First-principles data

formula & space group & theory & result \\
\hline
RbGdW₂O₈ & C2/c & r²SCAN & shortest W–O distance 1.78 angstrom; shortest Gd–O distance 2.32 angstrom; shortest Rb–O distance 2.88 angstrom \\
Rb₂CeCu₃F₁₂ & Cm & r²SCAN & shortest Cu–F distance 1.88 angstrom; shortest Ce–F distance 2.17 angstrom; shortest Rb–F distance 2.91 angstrom \\
Ba₂NpO₃N & Immm & r²SCAN & shortest Np–N distance 2.12 angstrom; shortest Np–O distance 2.20 angstrom; shortest Ba–O distance 2.60 angstrom \\
Zr₂Ir₂Sn & P4/mbm & r²SCAN & shortest Zr–Ir distance 2.75 angstrom; shortest Ir–Sn distance 3.02 angstrom \\
La2N & P-3m1 & r2SCAN+rVV10 & shortest La–N distance 2.56 angstrom \\
CoNi₂Ir₃ & C2/m & r²SCAN & shortest Co–Ir distance 2.59 angstrom; shortest Ni–Ir distance 2.59 angstrom \\
Tl3At2Br & Immm & r2SCAN+rVV10 & shortest Tl–Br distance 3.29 angstrom; shortest Tl–At distance 3.48 angstrom \\
Pb2TiF8 & C2/m & r²SCAN & shortest Ti–F distance 1.84 angstrom; shortest Pb–F distance 2.36 angstrom \\